low quartz (silicon dioxide), iron dopant on a silicon site ($\mathrm{Fe_{Si}}$), 1/9 substitution
functional: HSE06
substitution energy: 6.43 eV

strontium orthosilicate (001) in No. 70, film thickness 12.9 Å
functional: r2SCAN+D4
EA: 1.92 eV

Al$_{8}$P$_{5}$Bi$_{3}$ in No. 6
functional: r2SCAN
remark: doubtful: the gap is so narrow that the bands may be inverted
conduction-band effective mass: 0.26 m0

HfSeH$_{2}$ in No. 166
functional: MACE-MPA-0+D3(BJ) (machine-learned potential)
compression modulus: 56 GPa

Co2B in I4/mcm
functional: HSE06
computed energy band gap: 0.00 eV
lab value: band gap = 0 eV (a metal, no gap)

Nb$_{3}$VW$_{3}$ in No. 8
functional: PBEsol
density of states within about 0.4 eV of the Fermi energy: 0.852 states/eV per atom
ΔE$_{mix}$ vs. R$\bar{3}$m V$_{4}$W$_{3}$ and R$\bar{3}$m Nb$_{4}$W$_{3}$: 22.49 meV atom⁻¹

YLuO$_{3}$ (11$\bar{2}$0) in No. 161, film thickness 5.7 Å
functional: r2SCAN
ionization energy: 5.72 eV

ordered TiPtSe$_{3.5}$Te$_{0.5}$ in No. 6, neutral selenium vacancy ($\mathrm{V_{Se}}$) (site 6 of 7), 24-atom supercell, elemental reference states
functional: r2SCAN
remark: doubtful: it includes the strain energy of another functional's geometry
formation energy E$_{f}$: 1.75 eV

MgLa2GeO6 in R-3, C substituting for Ge, 1 in 4
functional: PBEsol
remark: doubtful: two programs disagree under PBEsol
substitution energy: 4.29 eV

SrPb$_{3}$Te$_{4}$ in No. 65, neutral strontium vacancy ($\mathrm{V_{Sr}}$), 32-atom supercell, elemental reference states
functional: PBEsol
formation energy E$_{f}$: 5.02 eV

TiNi$_{6}$Zn in No. 123, neutral zinc vacancy ($\mathrm{V_{Zn}}$), 32-atom supercell, elemental reference states
functional: r2SCAN+rVV10
remark: doubtful: it includes the strain energy of another functional's geometry
formation energy E$_{f}$: 2.54 eV

LaIrIn$_{2}$ (010) in No. 63, film thickness 10.2 Å
functional: PBEsol
density of states within about 0.2 eV of the Fermi energy: 0.610 states/eV per atom

Na$_{5}$InS$_{4}$ in No. 11, neutral sodium vacancy ($\mathrm{V_{Na}}$) (site 3 of 4), 40 atoms per supercell
functional: MS0
remark: doubtful: the moment doesn't fit the electron count, so bands are partly filled on this k-mesh
total spin magnetic moment of the cell: 0.749 μ_B
highest spin moment of any atom: 0.057 μ_B

digallium tritelluride in No. 109, silicon dopant on a gallium site ($\mathrm{Si_{Ga}}$), 1/12 substitution
functional: r2SCAN
substitution energy: 1.77 eV

GdCu4In in F-43m, neutral In vacancy, 24-atom cell
functional: HSE06
computed electronic gap between occupied and empty levels: 0.000 eV

MnSe2O5 in C2/c, (001) surface, 12.7 Å film
functional: HSE06
ionization energy: 6.35 eV